DFT results

B3LYP-D4/C-PCM run on second transition state in the aqueous cleavage of the Zr-O bond of Zr(OSiH3)2(OH)-OSiH3 (a cluster model of a silicate of Zr) by HF with H3O⁺, 3 further explicit waters, etchant at 1 mol/L, its parts already together, a path on which the metal first binds the new group; at this point: 2 H transfers finished: Zr-O distance (bond to the leaving group) = 2.008 Å, magnitude of the imaginary frequency = 35 cm-1
B3LYP-D4/C-PCM run on second transition state in the aqueous cleavage of the Zr-O bond of ZrF3-OSi(OH)3 (a cluster model of Zr silicate) by HF, 3 further explicit waters, etchant at 1 mol/L, a path on which the metal first binds the new group; at this point: H transfer finished: Zr-O distance (bond to the leaving group) = 2.217 Å, magnitude of the imaginary frequency = 537 cm-1
B3LYP-D4/C-PCM run on Zr(OH)3-OZr(OH)3 cluster model of ZrO2 in the second intermediate state of zirconium–oxygen bond scission by HF2⁻ in water, 1 further explicit water, etchant at 1 mol/L, a path on which the metal first binds the new group; at this point: with the bond whole and a new group other than water on the metal finished: Zr-O distance (bond to the leaving group) = 2.035 Å
B3LYP-D4/C-PCM run on third transition state in the aqueous cleavage of the Zr-O bond of Zr(OSiH3)2(OH)-OSiH3 (a cluster model of a silicate of Zr) by HF, 3 further explicit waters, etchant at 1 mol/L, a path on which the metal first binds the new group; at this point: Zr-O breaks finished: Zr-O distance (bond to the leaving group) = 3.518 Å, magnitude of the imaginary frequency = 35 cm-1
B3LYP-D4/C-PCM run on Int2 of Zr-O bond breaking in Zr(OH)3-OZr(OH)3 by F⁻ in aqueous solution (cluster model of ZrO2), 1 further explicit water, etchant at 1 mol/L, a path on which the metal first binds the new group; at this point: with the bond whole and a new group other than water on the metal finished: Zr-O distance (bond to the leaving group) = 2.168 Å, Zr-F distance (new bond) = 2.018 Å, angle between the new bond and the bond to the leaving group = 176 degrees
B3LYP-D4/C-PCM run on second activated complex formed when an aqueous HF2⁻ ion cleaves the zirconium–oxygen bond of the ZrO2 model compound Zr(OH)3-OZr(OH)3, 3 further explicit waters, etchant at 1 mol/L, a path on which the metal first binds the new group; at this point: Zr-F forms finished: Zr-O distance (bond to the leaving group) = 2.210 Å, magnitude of the imaginary frequency = 62 cm-1, angle between the forming bond and the bond to the leaving group = 60 degrees
B3LYP-D4/C-PCM run on fourth transition state in the aqueous cleavage of the Zr-O bond of Zr(OSiH3)2(OH)-OSiH3 (a cluster model of a silicate of Zr) by H2O2 (keeping its O-O bond), 3 further explicit waters, etchant at 1 mol/L, a path on which the metal first binds the new group; at this point: Zr-O breaks finished: Zr-O distance (bond to the leaving group) = 3.276 Å, magnitude of the imaginary frequency = 77 cm-1